| compound | symmetry | case | experiment | method | remark | result |
|---|---|---|---|---|---|---|
| Mo2SSe3 | P-3m1, no. 164 | +1.5% biaxial strain in the (0001) plane | - | r2SCAN+rVV10 | - | hole mass (harmonic mean over directions) 0.864 m_e |
| Li2YBiS4 | C2/m, no. 12 | - | - | DFT-PBEsol | - | lattice constant a 12.46 Å; lattice constant b 3.890 Å; lattice constant c 6.787 Å; density 4.517 g/cm³; mean distance to the nearest neighbour 2.703 Å; β of the conventional cell 100.4 ° |
| InGa2Al3N6 | Cm, no. 8 | - | - | MACE-MPA-0 (machine-learned potential) | - | volume 11.8 Å³ per atom |
| anatase-type ZrO2 | I41/amd | - | ZrO2 (phase not stated): band gap = 5.8 eV (indirect) | DFT-HSE06 | - | calculated band gap 5.60 eV |
| Ni4AuCuSn2 | R-3m, no. 166 | +3% biaxial strain in the (0001) plane | - | PET-OMat-S (machine-learned potential) | - | volume 14.6 Å³ per atom |
| Sc4Co7Ge6 | Im-3m | - | - | DFT-PBEsol | - | density of states within about 0.4 eV of the Fermi level 0.588 states/eV per atom |
| SnPbSe2 | R-3m | - | - | DFT-r2SCAN | - | volume 28.4 Å³ per atom |
| Co2GeSi | P21, no. 4 | +1% uniaxial strain along [100] | - | DFT-PBEsol | - | energy relative to the unstrained cell 0.833 meV/atom; uniaxial stress, positive in tension 2.405 GPa |
| AuIn | Pm-3m, no. 221 | - | AuIn (phase not stated): formation enthalpy = -10.8 kcal/mol, or -0.234 eV/atom (298.15 K) | DFT-PBE | doubtful: it includes the strain energy of another functional's geometry | formation energy -0.09 eV per atom |
| SrFeNO2 | P4/mmm | - | - | DFT-PBE | - | net magnetic moment 0.43 μB per atom |
| Li2H6SeSO10 | P1 | - | - | HSEsol | - | calculated band gap 6.06 eV |
| NaCuSe | P4/nmm, no. 129 | - | - | PET-MAD-S 1.6+D3(BJ) (machine-learned potential) | - | lowest optical phonon at the zone centre (negative if imaginary) 68.68 cm⁻¹ |
| HfTa4C5 | Immm, no. 71 | -1% uniaxial strain along [001] | - | DFT-PBE | - | volume 11.4 Å³ per atom |
| BaCaSn2O6 | P4mm | - | - | MACE-MPA-0 (machine-learned potential) | - | volume 14.2 Å³ per atom |
| LiAgCO3 | P21/c, no. 14 | P21 order with 83% unlike pairs | - | PBE+D3 | - | calculated band gap 2.02 eV |
| Ag5CuSn2 | Pmm2, no. 25 | -3% biaxial strain in the (010) plane | - | DFT-PBE | - | lattice constant a 4.672 Å; lattice constant b 6.230 Å; lattice constant c 5.058 Å; density 9.477 g/cm³; mean distance to the nearest neighbour 2.892 Å; shortest distance from Cu to its first shell of neighbours 2.855 Å |
| Zr4SSe7 | - | two-dimensional (2D) nanosheet, -1.5% biaxial strain in its plane | - | HSE06@PBE | - | electron affinity 4.79 eV |
| YAlO3 | R-3c, no. 167 | started as R3c | YAlO3 (perovskite, Pnma): formation enthalpy = -1813.4 kJ/mol (298 K) | MACE-MPA-0 (machine-learned potential) | - | formation energy -3.43 eV per atom |
| ScNbSi4 | I4/mmm | - | - | DFT-PBEsol | - | density 4.042 g/cm³; mean distance to the nearest neighbour 2.589 Å; lattice constant a 5.090 Å; lattice constant c 7.934 Å; mean distance from the Si site to its 9 nearest neighbours 2.721 Å |
| SnGe | F-43m, no. 216 | - | - | DFT-PBE | - | shear modulus (Hill average) 28.28 GPa; Young's modulus (Hill average) 70.18 GPa; elastic constant C11 72.49 GPa; elastic constant C12 31.50 GPa; elastic constant C44 35.08 GPa |
| SnBiSbTe4 | - | sheet, -1.5% biaxial strain in its plane | - | PW91 | - | ionization potential 4.96 eV |
| Pd3Ni3GeSi2 | P-6, no. 174 | +1.5% biaxial strain in the (0001) plane, other dimensions held | - | DFT-PBE | - | density of states within about 0.2 eV of the Fermi level 0.277 states/eV per atom; energy relative to the unstrained cell 6.109 meV/atom; mean in-plane stress, positive in tension 5.126 GPa |
| ZrSn3S8 | R-3m | - | - | WC | - | mean electron effective mass 0.52 electron masses |
| WSSe | R3m, no. 160 | - | - | PBE+D3(BJ) | - | volume 18.5 Å³ per atom |
| SnSiC2 | R3m, no. 160 | - | - | DFT-r2SCAN | - | lowest optical phonon at the zone centre (negative if imaginary) 123.7 cm⁻¹ |
| Zn2SeTe | P3m1, no. 156 | - | - | DFT (LDA) | - | bulk modulus 62 GPa |
| Ba2TiSnO6 | Amm2, no. 38 | +2.4% uniaxial strain along [001] | - | GLLB-SC | - | mean electron effective mass 0.49 electron masses |
| BaSe | Fm-3m, no. 225 | on the lattice of SrSe | unstrained BaSe (NaCl type, Fm-3m): smallest direct gap = 3.66 eV (single crystal, 2 K, direct gap at X point) | PBEsol+SOC | - | calculated smallest direct gap 1.500 eV |
| Ge3Si7 | Imm2, no. 44 | +3% biaxial strain in the (001) plane, other dimensions held | - | DFT-r2SCAN | - | mean distance to the nearest neighbour 2.411 Å; shortest distance from Ge to its first shell of neighbours 2.443 Å; longest distance from Ge to its first shell of neighbours 2.456 Å |
| Sc6InN7 | R-3m, no. 166 | - | - | DFT-PBEsol | - | calculated smallest direct gap 1.119 eV |
| SnWO5 | Pm | +1.6% biaxial strain in the (001) plane, other dimensions held | - | DFT-PBEsol | doubtful | energy relative to the unstrained cell 8.483 meV/atom |
| GaAlP2 | P3m1 | -2.4% biaxial strain in the (11-20) plane | - | DFT-PBEsol | - | hole mass (harmonic mean over directions) 0.332 m_e |